Gd2Re2Ge2C [C2/m] by r2SCAN → maximum local magnetic moment 7.01 μB, saturation magnetization 0.00 T, absolute DOS spin polarization at EF 0.0 %, energy of the lowest non-ferromagnetic order relative to the ferromagnetic state -2 meV per magnetic atom
Mn3F8 [P2] by r²SCAN+U → maximum local magnetic moment 4.14 μB, saturation magnetization 1.06 T, energy of the lowest non-ferromagnetic order relative to the ferromagnetic state 3 meV per magnetic atom
Co2Mn2ZrP2 [Pnnm, no. 58] by r2SCAN (remark: the magnetic order is undecided) → maximum local magnetic moment 2.95 μB, saturation magnetization 1.04 T, absolute DOS spin polarization at EF 13 %, energy of the lowest non-ferromagnetic order relative to the ferromagnetic state 2 meV per magnetic atom
GaVRh2 [Fm-3m, no. 225] by PBE → maximum local magnetic moment 1.16 μB, saturation magnetization 0.34 T, absolute DOS spin polarization at EF 69 %, energy of the lowest non-ferromagnetic order relative to the ferromagnetic state 25 meV per magnetic atom